Calculated properties

We ran HISS on Rh4PtAl5(110) surface in P4/mmm, #123 (d_slab = 8.3 Å) and found that its calculated E_gap is 0.00 eV.

We ran DFT (PBEsol) on CoAg2Cu3 in P-3m1 and found that its density of electronic states g(E) within roughly 0.2 eV on either side of the Fermi level is 0.544 states/eV per atom, its electron spin polarization in an energy window around E_F is -44.02 %, its G_Hill is 53.90 GPa, its Hill-averaged Young's modulus is 144.7 GPa, its C11 is 253.7 GPa and its C12 is 120.6 GPa.

We ran hybrid DFT (HSE06) on a (110) film of LaYAgCu (about 8 Å thick, with Cd for the outermost Ag) (remark: doubtful) and found that its density of electronic states g(E) within roughly 0.2 eV on either side of the Fermi level is 0.708 states/eV per atom.

When Ag8Ge(100) surface in I4/mmm, #139 (d_slab = 12.9 Å) is calculated with DFT-LDA, the density of electronic states g(E) within roughly 0.2 eV on either side of the Fermi level is 0.283 states/eV per atom.

When substitutional indium on the lithium site (InLi) in ferroelectric LiNbO3 in R3c, #161 (1 out of 8) is calculated with r²SCAN+D3(BJ) (remark: doubtful: the moment doesn't fit the electron count, so bands are partly filled on this k-mesh), the cell spin magnetic moment is 0.741 Bohr magnetons and the largest local spin magnetic moment μ_spin is 0.104 Bohr magnetons.

When FeAg2CuO4 in P2/m, #10 is calculated with hybrid DFT (HSE06) (remark: doubtful), the calculated max. energy gap near E_F is 0.935 eV, the calculated gap between the highest occupied and lowest unoccupied levels is 0.935 eV and the largest local spin magnetic moment μ_spin is 1.998 Bohr magnetons.

We ran r²SCAN+rVV10 on a neutral chlorine vacancy (VCl) in CoCNO2H5Cl2 in C2/c, #15 (cell size N_atoms = 48) and found that its cell spin magnetic moment is 11 Bohr magnetons and its largest local spin magnetic moment μ_spin is 2.522 Bohr magnetons.

We ran hybrid DFT (HSE06) on Pb4SSe3 in P4/mmm and found that its cell length a is 4.335 angstrom, its c-axis length is 12.22 angstrom, its D_calc is 7.938 g/cm3, its mean nearest-neighbour distance is 3.029 angstrom and its mean interatomic distance between selenium and its 6 nearest neighbouring atoms is 3.069 angstrom.

We ran DFT (PBEsol) on Co3NiCu3(100) surface in I4mm, #107 (d_slab = 3.7 Å) and found that its net magnetic moment μ is 0.87 Bohr magnetons per atom.

We ran BEEF-vdW on MoIr2Co in Cmcm, #63 and found that its density of electronic states g(E) within roughly 0.4 eV on either side of the Fermi level is 0.874 states/eV per atom.

When a neutral palladium vacancy (VPd) (site 6 of 7) in Pt2Pd13 in P-1, #2 (cell size N_atoms = 30) is calculated with DFT (r2SCAN), the density of electronic states g(E) within roughly 0.4 eV on either side of the Fermi level is 1.619 states/eV per atom.

We ran DFT (r2SCAN) on substitutional cadmium on the gallium site (CdGa) in BaMgGa in P4/nmm, #129 (1 out of 8) and found that its substitution energy is 0.30 eV.

When substitutional antimony on the tellurium site (SbTe) in Na3TeH in Pm-3m, #221 (1 out of 8) is calculated with hybrid DFT (HSE06), the cell spin magnetic moment is 1 Bohr magnetons.

When a neutral hafnium-on-molybdenum antisite defect (HfMo) in Hf2MoN3 in P-6m2, #187 (cell size N_atoms = 48) is calculated with DFT (PBEsol), the density of electronic states g(E) within roughly 0.4 eV on either side of the Fermi level is 0.483 states/eV per atom.

When CaMnSb2 in P4/nmm is calculated with MACE-MPA-0 (machine-learned potential) (remark: not the ground state), the heat of formation is -0.43 eV/atom.

When Mo2SiGe3(010) surface in Cm, #8 (d_slab = 8.2 Å) is calculated with DFT (r2SCAN), the density of electronic states g(E) within roughly 0.2 eV on either side of the Fermi level is 0.648 states/eV per atom.

We ran r²SCAN+D4 on substitutional nitrogen on the phosphorus site (NP) (next to 3 Al and 1 In) in InAl2P2Sb in Cm, #8 (1 out of 12) and found that its substitution energy is 0.50 eV.

When VRuIrGa in F-43m, #216 is calculated with DFT (r2SCAN), the density of electronic states g(E) within roughly 0.2 eV on either side of the Fermi level is 0.688 states/eV per atom, the average band velocity magnitude at E_F is 1.760 10⁵ m/s, the electron spin polarization in an energy window around E_F is 96.79 % and the largest local spin magnetic moment μ_spin is 1.080 Bohr magnetons.

When Ti2ZnSn in I4/mmm, #139 is calculated with DFT (PBEsol), the density of electronic states g(E) within roughly 0.2 eV on either side of the Fermi level is 0.757 states/eV per atom, the average band velocity magnitude at E_F is 3.205 10⁵ m/s, the G_Hill is 66.02 GPa, the Hill-averaged Young's modulus is 167.6 GPa, the C11 is 173.4 GPa and the C12 is 93.24 GPa.

When a neutral lithium interstitial defect (Li_i) in BaMnS2O8 in P321, #150 (cell size N_atoms = 36) is calculated with PBEsol+DMFT, the largest persistent d-electron local moment in the paramagnet is 4.881 Bohr magnetons and the maximum instantaneous local moment of a d shell is 4.893 Bohr magnetons.

When Zr2PdGe2 in P4/mbm, #127 is calculated with SevenNet-l3i5 (machine-learned potential), the C44 is 64.95 GPa, the VRH Poisson's ratio is 0.326, the polycrystalline longitudinal sound velocity is 4.982 km s⁻¹, the polycrystalline transverse sound velocity is 2.532 km s⁻¹ and the Debye characteristic temperature from elastic data is 320.5 K.

When a nanosheet of GeSb2SeTe3 in Pm, #6 (1 monolayer) is calculated with DFT-LDA (remark: doubtful), the EA is 5.21 eV.

We ran rMS-RPBEl on YLuHf4C3N3 in P2/m, #10 (remark: doubtful: it includes the strain energy of another functional's geometry) and found that its heat of formation is -1.27 eV/atom.

We ran r²SCAN+D3(BJ) on a nanosheet of Ta2Te2Se in C2/m, #12 (2-layer) and found that its cleaving energy is 0.49 J m-2.

We ran r²SCAN+rVV10 on Ni5As2(110) surface in Ibam, #72 (d_slab = 10.3 Å) and found that its work function φ is 4.66 eV.

When In substituting for Tl in LiTlSe2 in I-42d (1 in 8) is calculated with GW (G0W0 from r²SCAN), the calculated max. energy gap near E_F is 1.871 eV and the calculated gap between the highest occupied and lowest unoccupied levels is 1.871 eV.

When FePd3Cu(110) surface in Cmcm, #63 (d_slab = 7.6 Å) is calculated with hybrid DFT (HSE06), the net magnetic moment μ is 0.84 Bohr magnetons per atom.

We ran DFT (r2SCAN) on Ca2Ag(10-10) surface in P-62m, #189 (d_slab = 14.1 Å) and found that its work function φ is 2.70 eV.

When InAlS2 in C2/m is calculated with hybrid DFT (HSE06), the calculated E_gap is 0.00 eV.

We ran DFT (PBEsol) on Y5RhPd4(110) surface in P4/mmm, #123 (d_slab = 9.8 Å) and found that its work function φ is 3.32 eV.

We ran DFT (r2SCAN) on MgScNi(10-10) surface in P-62m, #189 (d_slab = 18.2 Å) and found that its work function φ is 3.29 eV.

When substitutional tungsten on the niobium site (WNb) (next to 8 Nb) in Nb3Rh in P4/mmm, #123 (1 out of 24) is calculated with r²SCAN+SOC, the density of electronic states g(E) within roughly 0.4 eV on either side of the Fermi level is 0.848 states/eV per atom.